DFT results

* ordered HfSn0.5Ge0.5O4 [Immm, orthorhombic], +0.5% (100) biaxial strain: r2SCAN E(ε) − E(0) 0.685 meV per atom, direction-averaged in-plane stress σip (positive for tension) 1.878 GPa
* Pb6HgZnSe8 [P2/m], +2.4% biaxial strain in the (001) plane: MACE-MPA-0 (machine-learned potential) E(ε) − E(0) 4.171 meV per atom, direction-averaged in-plane stress σip (positive for tension) 0.910 GPa
* ZnMg5O6 [C2/m, monoclinic], +2% biaxial strain in (001), no Poisson relaxation: rigid-ion Morse (force field) E(ε) − E(0) 9.206 meV per atom, direction-averaged in-plane stress σip (positive for tension) 7.425 GPa
* berthierite (FeSb2S4), +2.4% biaxial strain in (001), no Poisson relaxation: r2SCAN E(ε) − E(0) 9.034 meV per atom, direction-averaged in-plane stress σip (positive for tension) 2.916 GPa
* OsSbSe [P21/c], +2.4% biaxial strain in the (001) plane, other dimensions held: PBEsol E(ε) − E(0) 24.80 meV per atom, direction-averaged in-plane stress σip (positive for tension) 8.122 GPa
* GaN, +3% (11-20) biaxial strain: PBE+D3(BJ) E(ε) − E(0) 22.78 meV per atom, direction-averaged in-plane stress σip (positive for tension) 10.62 GPa
* Se3As2S11 [P-1], +1.6% uniaxial strain along [001]: PBE+D3(BJ) E(ε) − E(0) 0.498 meV per atom, uniaxial tensile stress (negative in compression) 0.472 GPa
* PtLi2C2 [P-3m1, trigonal], +1% strain applied along the [11-20] axis: SevenNet-0 (machine-learned potential) E(ε) − E(0) 0.086 meV per atom, uniaxial tensile stress (negative in compression) 0.204 GPa
* Co2C [Pnnm], +3% shear strain between [001] and [010]: PET-MAD-S 1.6 (machine-learned potential) E(ε) − E(0) 2.418 meV per atom, shear stress σs 2.907 GPa
* ordered Mg0.5Zn0.5WO4 [P2, monoclinic], +2.4% axial strain along [001] at fixed cross-section: PET-OMAD-S+D3(BJ) (machine-learned potential) E(ε) − E(0) 5.299 meV per atom, uniaxial tensile stress (negative in compression) 6.392 GPa
* h-BN [P63/mmc], +3.6% shear strain between [1-100] and [11-20]: rev-vdW-DF2 E(ε) − E(0) 12.34 meV per atom, shear stress σs 12.23 GPa
* Cu4Ni2Co [Imm2, orthorhombic], +2.25% strain applied along the [010] axis: EAM (force field) E(ε) − E(0) 1.779 meV per atom, uniaxial tensile stress (negative in compression) 2.183 GPa
* AgMo7 [C2/m, monoclinic], +1% (001) biaxial strain: EAM (force field) E(ε) − E(0) 3.760 meV per atom, direction-averaged in-plane stress σip (positive for tension) 3.729 GPa
* Sn2Pb3S2Se3 [R3m, rhombohedral], +1.5% (001) biaxial strain: MACE-MPA-0 (machine-learned potential) E(ε) − E(0) 0.976 meV per atom, direction-averaged in-plane stress σip (positive for tension) 0.435 GPa
* 2H-CuAlO2 [P63/mmc], -3.6% biaxial strain in the (0001) plane: PET-OMat-S (machine-learned potential) E(ε) − E(0) 30.58 meV per atom, direction-averaged in-plane stress σip (positive for tension) -14.25 GPa
* Al2GaPAs2 [P3m1, trigonal], -3.6% (0001) biaxial strain: GFN1-xTB (tight binding) E(ε) − E(0) 27.16 meV per atom, direction-averaged in-plane stress σip (positive for tension) -5.806 GPa
* ordered ZnSn0.5Ge0.5O3 [R3, rhombohedral], +1.6% (10-10) biaxial strain: rigid-ion Morse (force field) E(ε) − E(0) 6.284 meV per atom, direction-averaged in-plane stress σip (positive for tension) 6.035 GPa
* ordered Sc0.5In0.5N [R-3m, rhombohedral], -0.75% strain applied along the [0001] axis: LDA E(ε) − E(0) 0.670 meV per atom, uniaxial tensile stress (negative in compression) -2.460 GPa
* SnSi3 [R3m], +3% biaxial strain in the (0001) plane: SevenNet-0 (machine-learned potential) E(ε) − E(0) 15.03 meV per atom, direction-averaged in-plane stress σip (positive for tension) 3.291 GPa
* ZnSn2O3 [C2/m, monoclinic], +2% (001) biaxial strain: PBEsol E(ε) − E(0) 5.900 meV per atom, direction-averaged in-plane stress σip (positive for tension) 3.006 GPa
* CsNaCl2 [R-3m], +3% biaxial strain in the (0001) plane, other dimensions held: LDA E(ε) − E(0) 7.019 meV per atom, direction-averaged in-plane stress σip (positive for tension) 1.223 GPa
* MoSeTe [P-6m2, hexagonal], -2.25% biaxial strain in (0001), no Poisson relaxation: PBE+D3(BJ) (remark: doubtful) E(ε) − E(0) 14.73 meV per atom
* Pb2CGe [P-4m2, tetragonal], +0.75% shear, axes [001] and [100]: PET-OMat-S (machine-learned potential) E(ε) − E(0) 0.152 meV per atom, shear stress σs 0.243 GPa
* ordered TiSTe0.75Se0.25, free-standing 2D crystal, biaxially strained in plane by +1.2%: PET-OMAD-S (machine-learned potential) E(ε) − E(0) 2.273 meV per atom, average in-plane stress σ2D (+ tensile, − compressive) 0.878 N/m